First-principles data

silicon (100)-(2×1) with a single chlorine on each dimer atom, etch step (*Si)GeCl3 → *SiCl + GeCl2(g) (GeCl2 leaving; once the site has reacted with 2 Cl2; Ge in place of the reacting Si atom), A = 1.18 nm² per surface cell | r2SCAN+rVV10 (remark: includes the strain of a crowded layer) | zero-point correction to the activation barrier (from an intermediate) -0.01 eV | zero-point correction to the reaction energy to the separated products -0.02 eV
α-cristobalite SiO2(101) with 4.9 Si-H per nm², etch step (*O)3SiH + HCl(g) → (*O)3SiCl + H2(g) (HCl replacing H), 1.63 nm² slab model | r2SCAN+rVV10 | ZPE correction to the activation energy from the adsorbed state -0.03 eV | zero-point energy difference, transition state minus isolated reactants 0.01 eV | zero-point energy term in the adsorption energy of the pre-reaction complex 0.04 eV | ZPE contribution to the overall reaction energy (reactants and products both separated) -0.11 eV
4H-SiC(000-1) with H on all other sites, reaction C3H8(g) → CH(CH3)2* + H* (dissociative adsorption) at two neighbouring top atoms (bare C and bare C), lateral cell area of 0.98 nm² | r2SCAN+rVV10 | zero-point energy correction to the activation energy from the adsorbed state -0.17 eV | zero-point vibrational contribution to the energy of the activated complex, relative to the separated reactants -0.15 eV | ZPE shift of the initial-state adsorption energy (before reaction) 0.02 eV | zero-point vibrational energy (ZPVE) correction to the reaction energy of the product relative to the separated reactants 0.11 eV
clean Si0.5Ge0.5(001)-(2×1), reaction Si2H6(g) → Si2H5* + H* (dissociative adsorption) at the two atoms of one dimer (bare Si and bare Si), lateral cell area of 2.46 nm² | r2SCAN+rVV10 (remark: one random arrangement of the alloy) | zero-point energy correction to the activation energy from the adsorbed state -0.01 eV | zero-point vibrational contribution to the energy of the activated complex, relative to the separated reactants 0.01 eV | ZPE shift of the initial-state adsorption energy (before reaction) 0.02 eV | zero-point vibrational energy (ZPVE) correction to the reaction energy of the product relative to the separated reactants 0.04 eV
Ge(110), with one H on each top Ge atom, etch step (*Ge)(*GeH)2GeH + HBr(g) → (*Ge)(*GeH)2GeBr + H2(g) (HBr replacing H), 1.36 nm² cell | r2SCAN+rVV10 | ZPE correction to the activation energy from the adsorbed state -0.02 eV | zero-point energy difference, transition state minus isolated reactants 0.00 eV | zero-point energy term in the adsorption energy of the pre-reaction complex 0.02 eV | ZPE contribution to the overall reaction energy (reactants and products both separated) -0.07 eV
β-Si3N4(0001) with NH2 and NH coverages of 6.0 and 6.0 nm⁻², etch step (*N)2SiF2 + HF(g) + iPrOH(g) → (*N)SiF3 + *NH + CH3(CH(CH3)(OH))(g) (HF breaking the Si-N back bond, with iPrOH as the proton's relay; once the site has reacted with 1 HF; the site also has a dative bond to *NH2), 1.50 nm² slab model | r2SCAN+rVV10 (remark: a lower adsorbed state, with the proton already passed, may exist) | ZPE correction to the activation energy from the adsorbed state 0.03 eV | ZPVE correction to ΔE_coads of the two molecules in the pre-reaction state 0.09 eV
fluorinated β-Ga2O3(010), with 11.6 F per nm², ligand transfer F* + SiBr4 → Br* + SiFBr3, which hands Br to a top Ga atom (originally bonded to 3 F and 2 O), 1.37 nm² cell | r2SCAN+rVV10 (remark: the saddle covers only part of the step; the surface is metastable, as it has a lower form) | zero-point correction to the activation barrier from the adsorbed state -0.01 eV | zero-point contribution to the energy of the transition state above the separated reactants 0.01 eV